{"compound": "Ca₂In₂O₅", "space_group": "Ima2", "system": "-1% biaxial strain in the (001) plane", "method": "DFT (PBE)", "energy relative to the unstrained cell [meV/atom]": 1.859, "mean in-plane stress, positive in tension [GPa]": -2.098}
{"compound": "ordered W₀.₅Mo₀.₅O₃", "space_group": "Cmm2", "system": "-1.5% uniaxial strain along [001]", "method": "PET-OMAD-S (machine-learned potential)", "energy relative to the unstrained cell [meV/atom]": 1.051, "uniaxial stress, positive in tension [GPa]": -1.506}
{"compound": "iridium sesquiselenide (Ir₂Se₃)", "space_group": "Pbcn", "system": "+3% biaxial strain in the (001) plane, other dimensions held", "method": "DFT (PBEsol)", "remark": "doubtful", "energy relative to the unstrained cell [meV/atom]": 34.16}
{"compound": "Au2CuInSn4", "space_group": "P2/m", "system": "+2.25% uniaxial strain along [100]", "method": "MACE-MPA-0 (machine-learned potential)", "energy relative to the unstrained cell [meV/atom]": 1.903, "uniaxial stress, positive in tension [GPa]": 1.069}
{"compound": "TiMo7", "space_group": "C2/m", "system": "-2% uniaxial strain along [001]", "method": "r2SCAN meta-GGA", "remark": "doubtful", "energy relative to the unstrained cell [meV/atom]": 4.998}
{"compound": "Hf4CP4", "space_group": "I4/mmm", "system": "-3.6% biaxial strain in the (001) plane", "method": "PET-OMat-S (machine-learned potential)", "energy relative to the unstrained cell [meV/atom]": 33.75, "mean in-plane stress, positive in tension [GPa]": -6.712}
{"compound": "Sn₃Si₄Ge₇", "space_group": "R3m", "system": "+1% biaxial strain in the (0001) plane", "method": "GFN1-xTB (tight binding)", "energy relative to the unstrained cell [meV/atom]": 1.898, "mean in-plane stress, positive in tension [GPa]": 1.229}
{"compound": "HfTa₂C₂Si", "space_group": "P3m1", "system": "+1.5% shear strain between [0001] and [1-100]", "method": "PET-OMat-S (machine-learned potential)", "energy relative to the unstrained cell [meV/atom]": 0.285, "shear stress [GPa]": 0.608}
{"compound": "Ga₃As₂Sb", "space_group": "Imm2", "system": "-3% biaxial strain in the (100) plane, other dimensions held", "method": "MACE-MPA-0+D3(BJ) (machine-learned potential)", "energy relative to the unstrained cell [meV/atom]": 22.83, "mean in-plane stress, positive in tension [GPa]": -5.343}
{"compound": "InGa₆Sb₇", "space_group": "R3m", "system": "+2% uniaxial strain along [11-20]", "method": "DFT (PBE)", "energy relative to the unstrained cell [meV/atom]": 2.197, "uniaxial stress, positive in tension [GPa]": 1.187}
{"compound": "orthorhombic perovskite barium titanium oxide", "system": "-1.2% biaxial strain in the (001) plane", "method": "PET-MAD-S 1.6 (machine-learned potential)", "energy relative to the unstrained cell [meV/atom]": 3.961, "mean in-plane stress, positive in tension [GPa]": -4.163}
{"compound": "AlB₃Sb₄", "space_group": "P-43m", "system": "+6.75% shear strain between [001] and [110]", "method": "B3PW91", "remark": "doubtful: it includes the strain energy of another functional's geometry", "energy relative to the unstrained cell [meV/atom]": 22.39}
{"compound": "Mo₂S₂SeTe", "space_group": "P3m1", "system": "+1% biaxial strain in the (0001) plane, other dimensions held", "method": "rVV10", "energy relative to the unstrained cell [meV/atom]": 2.707, "mean in-plane stress, positive in tension [GPa]": 2.011}
{"compound": "NiFe", "space_group": "C2/m", "system": "+3% uniaxial strain along [010], other dimensions held", "method": "PET-OMat-S (machine-learned potential)", "energy relative to the unstrained cell [meV/atom]": 8.039, "uniaxial stress, positive in tension [GPa]": 7.275}
{"compound": "HfZrTi2O8", "space_group": "Pm", "system": "+2% uniaxial strain along [001], other dimensions held", "method": "PET-OMAD-S (machine-learned potential)", "energy relative to the unstrained cell [meV/atom]": 3.110, "uniaxial stress, positive in tension [GPa]": 2.664}
{"compound": "MnFe₃", "space_group": "C2/m", "system": "+2% biaxial strain in the (001) plane", "method": "MEAM (force field)", "energy relative to the unstrained cell [meV/atom]": 3.992, "mean in-plane stress, positive in tension [GPa]": 2.290}
{"compound": "KMgP", "space_group": "P4/nmm", "system": "-1.5% biaxial strain in the (110) plane", "method": "DFT (PBE)", "energy relative to the unstrained cell [meV/atom]": 2.527, "mean in-plane stress, positive in tension [GPa]": -1.083}
{"compound": "GdScO3", "space_group": "Pnma", "system": "-1% biaxial strain in the (001) plane", "method": "rigid-ion Morse (force field)", "energy relative to the unstrained cell [meV/atom]": 2.376, "mean in-plane stress, positive in tension [GPa]": -3.050}
{"compound": "TaNbCN", "space_group": "P4/mmm", "system": "+3% uniaxial strain along [001]", "method": "PET-OMAD-S (machine-learned potential)", "energy relative to the unstrained cell [meV/atom]": 15.11, "uniaxial stress, positive in tension [GPa]": 14.09}
{"compound": "Cs2RbAsBr6", "space_group": "Fm-3m", "system": "+1% biaxial strain in the (001) plane", "method": "PET-OMat-S (machine-learned potential)", "energy relative to the unstrained cell [meV/atom]": 0.835, "mean in-plane stress, positive in tension [GPa]": 0.306}
{"compound": "Hg₆ZnSeTe₆", "space_group": "R3m", "system": "+2% biaxial strain in the (0001) plane", "method": "PET-OMAD-S (machine-learned potential)", "energy relative to the unstrained cell [meV/atom]": 5.895, "mean in-plane stress, positive in tension [GPa]": 1.391}
{"compound": "ordered CdSe₀.₅Te₀.₅", "space_group": "R3m", "system": "-1% biaxial strain in the (0001) plane", "method": "bond-order (force field)", "energy relative to the unstrained cell [meV/atom]": 1.129, "mean in-plane stress, positive in tension [GPa]": -0.686}
{"compound": "Ge5Si9", "space_group": "C2", "system": "+0.8% biaxial strain in the (001) plane", "method": "MACE-MPA-0 (machine-learned potential)", "energy relative to the unstrained cell [meV/atom]": 1.211, "mean in-plane stress, positive in tension [GPa]": 1.129}
{"compound": "Ta3Nb2C5", "space_group": "C2/m", "system": "+2% uniaxial strain along [010]", "method": "PET-OMAD-S (machine-learned potential)", "energy relative to the unstrained cell [meV/atom]": 4.189, "uniaxial stress, positive in tension [GPa]": 6.304}
{"compound": "Hf₂ZrTiO₈", "space_group": "P-42m", "system": "-1.6% uniaxial strain along [100]", "method": "MACE-MPA-0+D3(BJ) (machine-learned potential)", "energy relative to the unstrained cell [meV/atom]": 3.040, "uniaxial stress, positive in tension [GPa]": -5.718}
{"compound": "vacancy-ordered double perovskite potassium bromoplatinate", "space_group": "Fm-3m", "system": "+1.5% biaxial strain in the (001) plane", "method": "SevenNet-l3i5 (machine-learned potential)", "energy relative to the unstrained cell [meV/atom]": 0.706, "mean in-plane stress, positive in tension [GPa]": 0.223}
{"compound": "Ga₂AlN₃", "space_group": "P3m1", "system": "+3% biaxial strain in the (0001) plane", "method": "MACE-MPA-0+D3(BJ) (machine-learned potential)", "energy relative to the unstrained cell [meV/atom]": 24.62, "mean in-plane stress, positive in tension [GPa]": 11.42}
{"compound": "ordered Hf₀.₆₂₅Zr₀.₃₇₅N", "space_group": "Cm", "system": "-1% uniaxial strain along [010]", "method": "PET-OMAD-S (machine-learned potential)", "energy relative to the unstrained cell [meV/atom]": 1.121, "uniaxial stress, positive in tension [GPa]": -3.178}
{"compound": "Cu₂H₂OS", "space_group": "Pm", "system": "-2.4% uniaxial strain along [010]", "method": "PET-OMat-S+D3(BJ) (machine-learned potential)", "remark": "doubtful: it relaxed to a cell whose proportions differ from the given one's by over 8%", "energy relative to the unstrained cell [meV/atom]": 1.593, "uniaxial stress, positive in tension [GPa]": -2.552}
{"compound": "caesium antimony iodide (Cs₃Sb₂I₉)", "space_group": "P-3m1", "system": "+1.6% biaxial strain in the (0001) plane", "method": "SevenNet-l3i5 (machine-learned potential)", "energy relative to the unstrained cell [meV/atom]": 0.739, "mean in-plane stress, positive in tension [GPa]": 0.138}
{"compound": "IrCo₂Pt", "space_group": "I-4m2", "system": "-0.5% biaxial strain in the (100) plane", "method": "SevenNet-0 (machine-learned potential)", "energy relative to the unstrained cell [meV/atom]": 0.247, "mean in-plane stress, positive in tension [GPa]": -0.599}
{"compound": "Cd₃SeTe₂", "space_group": "P3m1", "system": "-3.6% uniaxial strain along [0001]", "method": "DFT (PBEsol)", "energy relative to the unstrained cell [meV/atom]": 6.715, "uniaxial stress, positive in tension [GPa]": -1.773}